First-principles data

Q: What does ωB97M-V//r²SCAN+rVV10 give for the reaction GaCl* + F* + SiCl4(g) → GaCl2* + SiFCl3(g) at a top Ga atom (originally bonded to 5 F) on amorphous-phase GaF<sub>3</sub> (periodic surface cell, 1.39 nm² in area) (remark: not checked against measurements; a state may be metastable; one site of one small amorphous model)?
A: The reaction energy of ligand uptake is -0.63 eV.

Q: What does HSE06-D3(BJ)//r²SCAN+rVV10 give for the reaction Mn(CO)* + CO(g) → Mn(CO)2* at a top Mn atom (originally bonded to 5 Cl) on MnCl<sub>2</sub>(10-14) (periodic surface cell, 1.58 nm² in area) (remark: not checked against measurements; a state may be metastable)?
A: The reaction energy of ligand uptake is 0.35 eV.